Experimentally, Si0.5Ge0.5 (alloy, amorphous) has an optical gap of 1.43 eV (film, hydrogenated a-Si,Ge:H, about 50 at.% Ge, magnetron sputtered, Tauc plot). With PBE0, we obtain for zinc-blende Si0.5Ge0.5 (under biaxial strain of -1.5% in the (001) plane, other dimensions fixed) a calculated band gap of 1.6 eV.
With r2SCAN meta-GGA, we obtain for HfMoTi2N4 [P4mm, tetragonal] a calculated band gap of 0.0 eV.
With r2SCAN meta-GGA, we obtain for Cs2AgSbCl6 double perovskite [Fm-3m, cubic] a calculated band gap of 1.6 eV.
Calculations on L21 ScNi2Ga with vdW-DF-cx yield a calculated band gap of 0.0 eV.